DFT results

MnSe2 (manganese selenide) (P63/mmc), constrained to the VSe2 lattice by r²SCAN+SOC -> net magnetic moment μ 1.00 μB/atom; vs measured: MnSe2 (P-3m1): saturation moment per atom = 1.3 μB (monolayer, film, approximate, MBE-grown on GaSe-seeded GaAs)
Ti2FeSn3 (Cmmm) by r2SCAN (remark: not the ground state; doubtful) -> net magnetic moment μ 0.14 μB/atom
KRhF6 (potassium rhodium fluoride) (R-3) by BLYP -> net magnetic moment μ 0.25 μB/atom
intermetallic MnCo2Al3 (P4/mmm) by r²SCAN+SOC -> net magnetic moment μ 0.28 μB/atom
Ba2MnO2Cl2 (I4/mmm) by rVV10 (remark: not the ground state) -> net magnetic moment μ 0.66 μB/atom
ZrVRu2 (P4/mmm), on the lattice of ZrTaRu2 by r2SCAN (remark: doubtful) -> net magnetic moment μ 0.24 μB/atom
intermetallic PrIrPt (Imma) by MS-PBEl -> net magnetic moment μ 0.73 μB/atom
Ni5Pd (R32) by AM05 -> net magnetic moment μ 0.60 μB/atom
intermetallic MnCuGa (P63/mmc), ε_biax = +2.4% in the (11-20) plane by r2SCAN -> net magnetic moment μ 1.24 μB/atom
CaFe2Si2 (I4/mmm), +2% uniaxial strain along [100], other dimensions held by SCAN+rVV10 -> net magnetic moment μ 0.79 μB/atom
Mg2V3O8 (magnesium vanadium oxide) (P63mc) by r2SCAN -> net magnetic moment μ 0.23 μB/atom
NiZrF6 (nickel zirconium fluoride) (R-3m), constrained to the PdZrF6 lattice by r2SCAN (remark: doubtful: it relaxed to a cell whose proportions differ from the given one's by over 8%) -> net magnetic moment μ 0.25 μB/atom
intermetallic VFeRhPt (Pmmm), -0.5% uniaxial deformation along [001] by PBEsol (remark: doubtful) -> net magnetic moment μ 0.42 μB/atom
intermetallic Mn3Pb (P63/mmc) by r2SCAN -> net magnetic moment μ 3.00 μB/atom
MnF3 (R-3c), on the lattice of CoF3 by HSE06 -> net magnetic moment μ 1.00 μB/atom
Mn4Fe2GeSi (P-4m2), 16 GPa by r2SCAN (remark: doubtful) -> net magnetic moment μ 0.50 μB/atom